Calculated properties

outward diffusion of F at the Co/Si-terminated CoSi2(110) surface, the most weakly bound atom of an adsorbed layer of 9.9 F atoms/nm² (8 per cell), with the others left on the surface, from its most stable site 2.15 to 4.3 Å deep to that up to 2.15 Å deep
functional: r²SCAN+rVV10 + harmonic transition-state theory on rescaled rev-vdW-DF2 geometries and vibrations
remark: not checked against measurements; the shallow and deep sites lie at nearly one depth; the layer reconstructs the surface, and other reconstructions may be lower; a host atom moved far off its site
log10 of the rate constant in s⁻¹ (200 °C): 3.7
log10 of the rate constant in s⁻¹ (300 °C): 5.3
log10 of the rate constant in s⁻¹ (400 °C): 6.4

m-HfO₂, (In(Hf)–N(O)) defect complex, charge +3, spin 1/2, on the O site with 3 Hf at a mean 2.08 Å, about C1 symmetry, nucleus: In with 6 O at 2.07 to 2.26 Å, part of the defect, 2.93 Å from the atom with the most spin
functional: r²SCAN on HSE06 geometries
remark: the isotropic part lacks core polarization
isotropic ¹¹⁵In hyperfine coupling a: -9.04 MHz
axial ¹¹⁵In hyperfine coupling b (A∥ = a + 2b): 0.50 MHz

rhombohedral Pb₂ZrTiO₆ (lead zirconium titanium oxide) in R3m, #160, Re(Ti)
functional: DD-RSH-CAM
remark: this charge state isn't settled
distance from the Re atom to its nearest neighbour, O (charge 0): 2.01 Å
displacement of the Re atom from the lattice site (charge 0): 0.12 Å
distance from the Re atom to its nearest neighbour, O (charge -1): 2.00 Å
displacement of the Re atom from the lattice site (charge -1): 0.13 Å

Al replacing Si at the coincidence heterointerface of the tetragonal polymorph of MoSi₂, (110) face, and the Ta-terminated (0001) face of WC-prototype TaN, solute coverage 1 atom per 0.71 nm², 4:9 coincidence cell, 0.1° rotation, TaN strained 2.8% and 2.5%
functional: r2SCAN meta-GGA
remark: this method missed its lab check; an idealized interface, with no sites tried inside the TaN; the host has moments that may be an artifact; the conductor would break within itself first
Rice-Wang change in the work of separation per solute atom (negative if embrittling) (solute on the MoSi2 fracture surface): -0.02 eV
change in the work of separation per area (solute on the MoSi2 fracture surface): 0.00 J/m²

rutile SnO₂, clean (110) surface, ordered monolayer of the amine C8H19N (R-NH2 → RNH2*, R = octyl), molecular coverage 2.33 nm⁻², 1 per periodic cell
functional: rev-vdW-DF2
remark: sensitive to the slab's thickness
number of gauche bonds in the tails: 0 per cell
mean number of bonds to the surface: 1 per molecule
bond length from the molecule's N to the surface's Sn: 2.26 Å

reactant complex for gas-phase abstraction from Hf(CH₃O)₄ by OH to give Hf(CH₃O)₃(HCHO) and H₂O, spin multiplicity 2
functional: ωB97M-V//ωB97X-D3(BJ)
remark: not checked against measurements
enthalpy at 298 K relative to the separated reactants: -96.4 kJ/mol

amorphous In-Zn-O with In:Zn = 5:1, O atom (bonded to 4 In; 3.53 Å from the defect) at interstitial H (charge +1; as a hydroxyl; nearest metals Zn at 2.4 Å, In at 2.7 Å, In at 2.8 Å, In at 3.0 Å and In at 3.5 Å)
functional: r2SCAN meta-GGA
remark: not checked against measurements; a learned potential made the glass; without the cell's charged background, about 0.2 eV higher per unit of positive charge; with the core hole its sign may differ
initial-state O 1s binding-energy shift (relative to its element's mean in the defect-free film): -0.16 eV
initial-state O 1s binding-energy shift (relative to the same atom without the defect): -0.01 eV

Si dangling bond back-bonded to three O atoms near the interface of SiO₂ on Si₀.₇₅Ge₀.₂₅(110) strained to Si, 4.3 Å into the amorphous SiO2 from interface 2, total charge 0, reaction: Si-H + HF → Si-F + H2
functional: HISS + transition-state theory with a kT/h prefactor
remark: one path at one site in one model; not checked against measurements
log10 of the zero-point-corrected forward rate per second (at 125 °C): -8.4
log10 of the zero-point-corrected forward rate per second (at 400 °C): 0.5